Simulation summary

| Compound | Symmetry | System | Theory | Quasiparticle renormalization factor Z at E_F from G₀W₀ on top of r²SCAN | G0W0 band narrowing at the Fermi level (r2SCAN starting point) [%] | G0W0 occupied bandwidth (r2SCAN starting point) [eV] |
|---|---|---|---|---|---|---|
| NSi3Ta5 | No. 193 | start: r²SCAN | G0W0 from r2SCAN | 0.74 | -1 | 12.05 |
| Sc2HfSe4 | Cmmm | start: r²SCAN | G0W0 from r2SCAN | 0.65 | -1 | 1.31 |